{"formula": "alpha-Ga2O3", "sg": "R-3c", "case": "interstitial Ni, charge +2, 2 unpaired electrons, no free-carrier scattering, 1e20 defects/cm³", "xc": "PBEsol (partly with r2SCAN force constants) + T-matrix and Boltzmann transport", "remark": "the same calculation in r2SCAN missed its lab check on dopants that give free carriers; the defect's scattering is probably a little low; leaves out scattering by the defect's spin or reorientation", "average defect scattering rate of 1.5 THz phonons from the force-constant difference alone [ns⁻¹]": 5.4, "average defect scattering rate of 2 THz phonons from the force-constant difference alone [ns⁻¹]": 19, "average defect scattering rate of 3 THz phonons from the force-constant difference alone [ns⁻¹]": 130, "average defect scattering rate of 4 THz phonons from the force-constant difference alone [ns⁻¹]": 130, "average defect scattering rate of 6 THz phonons from the force-constant difference alone [ns⁻¹]": 110, "average defect scattering rate of 8 THz phonons from the force-constant difference alone [ns⁻¹]": 180}
{"formula": "IGZO", "sg": "R3m", "case": "Y_{Zn}, ordered host, 1×10²⁰ defects per cm³ in charge state +1, excluding free-carrier scattering", "xc": "PBEsol (partly with r2SCAN force constants) + T-matrix and Boltzmann transport", "remark": "the same calculation in r2SCAN missed its lab check on dopants that give free carriers; the defect's scattering is probably a little low; the real, disordered material conducts heat much less well", "average defect scattering rate of 0.5 THz phonons from the force-constant difference alone [ns⁻¹]": 0.053, "average defect scattering rate of 1 THz phonons from the force-constant difference alone [ns⁻¹]": 0.87, "average defect scattering rate of 1.5 THz phonons from the force-constant difference alone [ns⁻¹]": 6.8}